Task: estimate the r²SCAN+D3(BJ) result for SnAl15Se12S4 [P3m1, no. 156].
Answer: cell parameter a 7.406 Å and length of lattice vector c 16.29 Å

Task: estimate the GGA-PBEsol result for a (010) slab of AgPS3 [C2/m, no. 12] (10.1 Å thin film).
Answer: E_vac − E_CBM 3.92 eV

Task: estimate the GGA-PBE result for Cl substituting for O (next to 2 Ge and 1 Si) in GeSiO4 [Cmmm] (1 in 16).
Answer: energy of substitution 6.78 eV

Q: What does GGA-PBEsol give for a (100) slab of Ga3PAs2 [I-4m2, no. 119] (7.9 Å thin film)?
A: The γ_surf is 0.74 J m⁻².

Task: estimate the HSE06@PBE result for a sheet of As2Se3.
Answer: E_vac − E_CBM 3.46 eV

Task: estimate the GGA-PBEsol result for a (010) slab of Si2GeN4 [P2_1/m, no. 11] (6.0 Å thin film).
Answer: E_vac − E_CBM 4.84 eV

Q: What does GGA-PBE give for a (11-20) slab of SnPdAuIn [P3m1, no. 156] (4.2 Å thin film) (remark: doubtful: it includes the strain energy of another functional's geometry)?
A: The γ_surf is 0.68 J m⁻².

Q: What does LDA give for a (110) slab of ordered InP0.5As0.5 [I-42d, no. 122] (6.3 Å thin film) (remark: doubtful: it includes the strain energy of another functional's geometry)?
A: The γ_surf is 0.78 J m⁻².